Simulation summary

DD-PBE0 on HSE06 geometries gives the V(O) defect in rutile stannic oxide (charge +1, spin 1/2, about C2v symmetry, nucleus: Sn with 5 O at 1.98 to 2.04 Å, 3.98 Å from the atom with the most spin) a N↑ − N↓ in the atom's Voronoi cell of 0.098 electrons.